First-principles data

We ran GGA-PBEsol on the neutral Ge vacancy in Cs2GeBr6 (space group Fm-3m) (simulation box of 36 atoms) and found that its calculated energy gap between occupied and unoccupied states is 0.213 eV.